[r2SCAN] Pd₄Sr₃Ge₂ (C2/m): ρλ along the worst axis = 65.5 ×10⁻¹⁶ Ω m²
[r2SCAN] CoZrSi (Pnma): ρλ along the worst axis = 33.9 ×10⁻¹⁶ Ω m², spin polarisation of the current = -9 %
[r2SCAN] Cu₂Ir (C2/m): ρλ along the worst axis = 17.0 ×10⁻¹⁶ Ω m²
[r2SCAN] Al₂Mg₉La (I4₁/amd): ρλ along the worst axis = 26.4 ×10⁻¹⁶ Ω m²
[r2SCAN] YIrB (P-6m2): ρλ along the worst axis = 11.8 ×10⁻¹⁶ Ω m²
[r2SCAN] La5Cu2Zn5 (C2/m): ρλ along the worst axis = 26.1 ×10⁻¹⁶ Ω m²
[r2SCAN] ZnRhTi₄ (P4/mmm): ρλ along the worst axis = 35.9 ×10⁻¹⁶ Ω m²
[r2SCAN] Pt₄Pd₄Rh (I4/mmm): ρλ along the worst axis = 6.84 ×10⁻¹⁶ Ω m², spin polarisation of the current = 5 %
[r2SCAN] Sn₂FeSc₆ (P-62m): ρλ along the worst axis = 163 ×10⁻¹⁶ Ω m², spin polarisation of the current = -36 %
[r2SCAN] Ba2Zn3Al4Sn (P-4m2): ρλ along the worst axis = 37.4 ×10⁻¹⁶ Ω m²
[r2SCAN] MgPt6In (P4/mmm): ρλ along the worst axis = 9.28 ×10⁻¹⁶ Ω m²
[r2SCAN] ZrHf₂Ca₃P₆ (C2/m): ρλ along the worst axis = 88.7 ×10⁻¹⁶ Ω m²
[r2SCAN] RhNb₄Ta₃ (P4/mmm): ρλ along the worst axis = 13.4 ×10⁻¹⁶ Ω m²
[r2SCAN] Rh₄HfCa₃ (P4/mmm): ρλ along the worst axis = 15.6 ×10⁻¹⁶ Ω m²
[r2SCAN] PdUSi (Pnma): ρλ along the worst axis = 71.4 ×10⁻¹⁶ Ω m²
[r2SCAN] SrCa2Au2 (Cmc21): ρλ along the worst axis = 33.7 ×10⁻¹⁶ Ω m²